1. Bi2GeSe4 (R-3m, no. 166): HSE06 hybrid DFT calculated band gap 0.86 eV